Calculated properties

1. HfTi2TaNb2N6 in No. 25: DFT-LDA density of states within about 0.4 eV of the Fermi level 0.415 states/eV per atom
2. Nb-W-Mo compound NbWMo in No. 156, point defect Ag_Mo, 16.7% Ag substitution: r2SCAN meta-GGA density of states within about 0.4 eV of the Fermi level 0.632 states/eV per atom
3. Ga2AlN2As in No. 156: r2SCAN meta-GGA density of states within about 0.4 eV of the Fermi level 0.155 states/eV per atom
4. Sc6In2CN in Fm-3m: DFT (PBEsol) density of states within about 0.4 eV of the Fermi level 0.333 states/eV per atom, energy of mixing from Sc3InN and Sc3InC in the Pm-3m structure -10.09 meV/atom